We ran SevenNet-l3i5 (machine-learned potential) on the (100) surface of monoclinic LuSeO3F in P21/m (8.5 Å film) and found that its surface energy σ is 0.5 J/m². We ran GGA-PBEsol on the (100) surface of monoclinic La2Cu2O5 in C2/m (12.2 Å film) and found that its surface energy σ is 0.6 J/m². We ran r²SCAN on the (11-20) surface of Ga2Al2NP3 in R3m (3.7 Å film) and found that its EA is 3.4 eV. We ran N12 on rhombohedral RhCo5Ni in R3m (remark: doubtful: it includes the strain energy of another functional's geometry) and found that its ΔE_f is 0.1 eV per atom. When Sc replacing Zr (site 1 of 2) in monoclinic Zr3Ir2NiZn2Ga in Cm (1 in 9) is calculated with HSE, the substitutional energy is 0.0 eV. We ran HSE on the (101) surface of tetragonal Sr4SnP in P4/mmm (4.4 Å film) and found that its work function φ is 2.2 eV. We ran r²SCAN on Ni replacing Si (4-fold site) in hexagonal Pt2Si3 in P63/mmc (1 in 18) and found that its substitutional energy is 0.4 eV. When triclinic Mg2Pt3Pd8 in P-1 is calculated with EAM (force field), the bulk elastic modulus is 148 GPa.